According to LDA on r2SCAN+rVV10 geometries, a polar Pca2_1 Hf<sub>0.5</sub>Zr<sub>0.5</sub>O<sub>2</sub>(001) slab between the Ti faces of two TiN(111) electrodes shorted together (8 cation planes thick, ordered alloy, rock-salt TiN strained to fit the film, abrupt single-domain model, polarization counted from cubic fluorite, with Nb in place of the metal of the electrode's first plane at its top interface) (remark: not checked against measurements; such voltages were far off in lab checks, mostly with the wrong sign) has a built-in voltage (top electron barrier minus bottom, at zero displacement field) of 0.60 V.